Simulation summary

| formula | case | functional | remark | result |
|---|---|---|---|---|
| N on O's site near the interface of amorphous HfO2 on amorphous InGa3Zn2O8 | 1.5 Å into the amorphous InGa3Zn2O8 from interface 1, at a site bonded to 2 Ga + 1 Hf | HSE06 | one site in one model | spin-only total magnetic moment of the supercell, charge state +1 0.00 μ_B; minimum bond length at the N atom (N–O bond), charge state +1 1.441 Å; intrinsic atomic orbital charge, N atom, q = +1 -0.65 e |
| W_Hf near the amorphous HfO₂/WS₂ monolayer heterointerface | 6-coordinated site (all O) in amorphous HfO₂, 5.7 Å away from interface 1 | HSE06+D3(BJ) | one site in one model | spin-only total magnetic moment of the supercell, charge state +1 1 μ_B; minimum bond length at the W atom (W–O bond), charge state +1 1.761 Å; intrinsic atomic orbital charge, W atom, q = +1 1.83 e; peak single-atom spin from Hirshfeld population analysis, on W, in the +1 charge state 0.74 μ_B |
| an extra Ir atom in amorphous SiOₓ with x = 1.5 | charge +3, mean over cells' lowest sites | r2SCAN | the glass is a bond-switching model | N↑ − N↓ 0.0 μ_B |
| interstitial Zn near the interface of amorphous SiO2 on amorphous InGaZnO4 (model 2) | 0.7 Å into the amorphous SiO2 from interface 1, bonded to 4 O at charge +2, bonded to 4 O at charge 0 | HSE06 | one site in one model | spin-only total magnetic moment of the supercell, charge state +2 0.00 μ_B; minimum bond length at the Zn atom (Zn–O bond), charge state +2 1.928 Å; intrinsic atomic orbital charge, Zn atom, q = +2 1.55 e |
| one Ne atom on free-standing graphene with a trivacancy | at the physisorption minimum | rev-vdW-DF2 on r2SCAN+rVV10 geometries | - | total m_spin 1 μ_B |
| interstitial H near the Al₂O₃/Si(001) interface | 0.8 Å on the a-Al₂O₃ side of interface 2, the lower (001) face of Si, +1 state bonded to 1 O, -1 state bonded to 1 Si | HSE06 | one site in one model; its depth differs with its charge | spin-only total magnetic moment of the supercell, charge state -1 0.00 μ_B; minimum bond length at the H atom (H–Si bond), charge state -1 1.498 Å; intrinsic atomic orbital charge, H atom, q = -1 -0.12 e |
| interstitial H near the SiO₂/Ge(001) interface | depth 7.2 Å in Ge (interface 2), bonded to 2 Ge in charge state +1 and to 1 Ge in charge state -1 | HSE06 | one site in one model | spin-only total magnetic moment of the supercell, charge state 0 1 μ_B; minimum bond length at the H atom (H–Ge bond), charge state 0 1.680 Å; intrinsic atomic orbital charge, H atom, q = 0 -0.07 e; peak single-atom spin from Hirshfeld population analysis, on Ge, in the 0 charge state 0.23 μ_B |
| single Si vacancy in the near-interface region of HfO₂ on (001)-oriented Si | 8.5 Å into the Si from interface 2, the lower (001) face of Si against HfO2, at a site bonded to 4 Si | HSE06 | one site in one model | spin-only total magnetic moment of the supercell, charge state 0 0.00 μ_B; minimum Si–Si distance across the vacancy (q = 0) 2.87 Å |
| platinum adatom on a single layer of GaS in vacuum, with no substrate | - | HSE06 | such sites, shapes and spins missed their lab check | net spin magnetic moment (q = -2) 0.0 μ_B; shortest Pt–S bond length, charge state -2 2.27 Å; height of the Pt atom above the outermost atomic plane (q = -2) 0.27 Å; Bader charge of the Pt atom in charge state -2 -0.30 e |
| Si_C near the SiO₂/4H-SiC polar-face interfaces (model 3) | 3.8 Å deep in 4H-SiC from interface 1, SiO₂ on the (0001) Si face, 4-fold Si-coordinated site | HSE06 | one site in one model | spin-only total magnetic moment of the supercell, charge state 0 0.00 μ_B; Si–Si bond length, the shortest bond of the Si atom, in charge state 0 2.147 Å; intrinsic atomic orbital charge, Si atom, q = 0 -0.24 e |
| Si_Sn in free-standing puckered monolayer SnS | - | HSE06 | the same atoms are lower as another defect; such sites, shapes and spins missed their lab check | net spin magnetic moment (q = +2) 0.0 μ_B; shortest Si–S bond length, charge state +2 2.03 Å; Bader charge of the Si atom in charge state +2 2.56 e; net spin magnetic moment (q = +1) 1 μ_B; shortest Si–S bond length, charge state +1 2.13 Å; Bader charge of the Si atom in charge state +1 1.95 e |
| interstitial O near the interface of amorphous Al2O3 on amorphous InGaZn4O7 | 6.4 Å into the amorphous InGaZn4O7 from interface 2, bonded to 3 In at charge 0, bonded to 3 In at charge -2 | HSE06 | one site in one model; its depth differs with its charge | spin-only total magnetic moment of the supercell, charge state -2 0.00 μ_B; minimum bond length at the O atom (O–In bond), charge state -2 2.065 Å; intrinsic atomic orbital charge, O atom, q = -2 -0.87 e |
| Ga-on-Al substitution close to the Al₂O₃/Al₀.₂₅Ga₀.₇₅N(0001) heterointerface | 4.8 Å into amorphous Al₂O₃ from interface 1 (Ga face, (0001), of Al₀.₂₅Ga₀.₇₅N), site bonded to 4 O | HSE06 | one site in one model | spin-only total magnetic moment of the supercell, charge state -2 0.00 μ_B; minimum bond length at the Ga atom (Ga–O bond), charge state -2 1.849 Å; intrinsic atomic orbital charge, Ga atom, q = -2 0.65 e |
| O_i near the interfaces of the Hf₀.₅Zr₀.₅O₂/SiO₂/Si(001) stack | d = 0.6 Å into Si from interface 1, upper SiO₂/Si(001) face, 2-fold Si coordination for q = 0, 2-fold for q = -2 | HSE06 | one site in one model; its rebonding leaves an atom further out short of a bond; its depth differs with its charge | spin-only total magnetic moment of the supercell, charge state -2 0.00 μ_B; minimum bond length at the O atom (O–Si bond), charge state -2 1.598 Å; intrinsic atomic orbital charge, O atom, q = -2 -0.93 e |
| O vacancy near the interface of HfO2/SiO2 on Si(001) (model 2) | 0.6 Å into the a-SiO₂ layer from interface 3, its second interface with HfO₂, bonded to 1 Hf and 1 Si | HSE06 | one site in one model | spin-only total magnetic moment of the supercell, charge state 0 0.00 μ_B; smallest Si-Hf spacing across the vacancy for defect charge 0 2.98 Å |
| N vacancy with added O near the interface of Si₃N₄ on the polar faces of GaN | 1.4 Å inside GaN from interface 1, Si₃N₄/GaN on the (0001) Ga face | HSE06 | one site in one model | spin-only total magnetic moment of the supercell, charge state +1 0.00 μ_B; minimum bond length at the O atom (O–Ga bond), charge state +1 1.988 Å; intrinsic atomic orbital charge, O atom, q = +1 -0.71 e |
| Ga dangling bond (backed by three As) with Mg in place of the Ga near the interface of Al2O3 on In0.5Ga0.5As(110) | lower In₀.₅Ga₀.₅As (110) face against Al₂O₃, interface 2, 0.8 Å into In₀.₅Ga₀.₅As | HSE06 | one site in one model | spin-only total magnetic moment of the supercell, charge state 0 0.00 μ_B; minimum bond length at the Mg atom (Mg–As bond), charge state 0 2.567 Å; intrinsic atomic orbital charge, Mg atom, q = 0 1.36 e |
| Ga vacancy with added 2 H near the interface of pseudomorphic Al0.25Ga0.75N on GaN(0001) | 4.2 Å into the Al0.25Ga0.75N from interface 1, the Ga face, (0001), of GaN against Al0.25Ga0.75N | HSE06 | one site in one model; a broken-symmetry spin state | spin-only total magnetic moment of the supercell, charge state +1 0.00 μ_B; peak single-atom spin from Hirshfeld population analysis, on N, in the +1 charge state 0.74 μ_B |
| an extra Ni atom in hydrogenated amorphous silicon carbide (SiC:H) with 42% H | charge -1, mean over cells' lowest sites | r2SCAN | the glass is a bond-switching model | N↑ − N↓ 1 μ_B |
| interstitial H near the interface of SiO2 on relaxed Si0.5Ge0.5(001) | Si₀.₅Ge₀.₅ side of interface 1, 0.3 Å in, coordinated by 2 Si when charged +1 and by 1 Si when charged -1 | HSE06 | one site in one model | spin-only total magnetic moment of the supercell, charge state +1 0.00 μ_B; minimum bond length at the H atom (H–Si bond), charge state +1 1.611 Å; intrinsic atomic orbital charge, H atom, q = +1 -0.19 e |
| S vacancy complexed with NH near the amorphous SiO₂/monolayer MoS₂ interface | 1.5 Å inside the MoS₂ monolayer, measured from interface 1 | HSE06+D3(BJ) | one site in one model | spin-only total magnetic moment of the supercell, charge state 0 0.00 μ_B |
| one H2 molecule on free-standing graphene with a trivacancy | dissociated, chemisorbed | HSE06-D3(BJ) on r2SCAN+rVV10 geometries | bonds of the sheet break open; one such state, which may not be the lowest | total m_spin 2 μ_B |
| selenium vacancy with an added hydrogen atom near the interface of amorphous Al₂O₃ on monolayer WSe₂ | 1.6 Å inside the WSe₂ monolayer, measured from interface 1 | HSE06+D3(BJ) | one site in one model; the passivant doesn't stay bonded at the defect; the defect moves or rebonds away from this site; its depth differs with its charge | spin-only total magnetic moment of the supercell, charge state 0 1 μ_B; minimum bond length at the H atom (H–O bond), charge state 0 0.960 Å; intrinsic atomic orbital charge, H atom, q = 0 0.42 e; peak single-atom spin from Hirshfeld population analysis, on W, in the 0 charge state 0.54 μ_B |
| Si vacancy near the pseudomorphic Si/Si₀.₇₅Ge₀.₂₅(001) interface | in the Si₀.₇₅Ge₀.₂₅, 7.6 Å away from interface 1, site bonded to 1 germanium and 3 silicon atoms | HSE06 | one site in one model | spin-only total magnetic moment of the supercell, charge state -1 3 μ_B; smallest Si-Ge spacing across the vacancy for defect charge -1 3.37 Å; peak single-atom spin from Hirshfeld population analysis, on Si, in the -1 charge state 0.42 μ_B |